| formula | space group | system | functional | remark | result |
|---|---|---|---|---|---|
| orthorhombic ordered Mg0.4Cd0.6S0.4Te0.6 | Imm2 | - | DFT-PBEsol | without LO-TO splitting | highest optical phonon frequency at Γ 336 cm-1 |
| rhombohedral cesium tantalate (CsTaO3) | R-3 | - | TASK | - | electron band mass 7.53 m₀ |
| rhombohedral RbLi2Bi | R-3m | - | DFT-PBEsol | - | formation energy per atom -0.49 eV atom⁻¹ |
| tetragonal tungsten oxytetrachloride (WOCl4) | I4 | - | vdW-DF2 | without LO-TO splitting | highest optical phonon frequency at Γ 754 cm-1 |
| monoclinic PtCo4Pd | P2/m | - | r2SCAN+rVV10 | - | net magnetic moment μ 1.35 μB/atom |
| tetragonal CdSc2ZrO | P4/mmm | on the lattice of MgSc2ZrO | WC | - | density of states within about 0.2 eV of the Fermi energy 0.578 states/eV per atom |
| cubic VFe4Pd | F-43m | - | DFT-PBEsol | doubtful | mean atomic volume 11.7 Å³/atom |
| rhombohedral Nb3Mo3SnGe | R3 | - | r2SCAN+SOC | - | formation energy per atom -0.23 eV atom⁻¹ |